clean (2 × 1) Si(001) surface, band of the torsion of SiH2 bonded to Si (mixed with the rock of SiH2 bonded to Ge and Si; Ge-Si stretch of SiH2 bonded to Ge and Si; the higher in wavenumber of 2 such; one mode per cell) at the reacting site after the step Si2H6(g) → Si2H5* + H* (at the two atoms of one dimer (bare Si and bare Ge)), 2.4 nm² cell by rev-vdW-DF2 (remark: the product may have lower forms) -> harmonic frequency 339 cm⁻¹
α-cristobalite SiO2(101) surface with 4.9 single silanol groups per nm², gain peak (mostly the scissor of CH2 bonded to two C) in the infrared difference spectrum (after less before, reacting groups only, field normal to the surface, 20 cm-1 line width) of the step O-H* + Ru(EtCp)(dmpd) → O-Ru(EtCp)* + Hdmpd (dmpd = 2,4-dimethylpentadienyl), 1.6 nm² cell by r²SCAN+rVV10 (remark: such values missed their lab check in r2SCAN+rVV10; the product may have lower forms) -> harmonic frequency 1458 cm⁻¹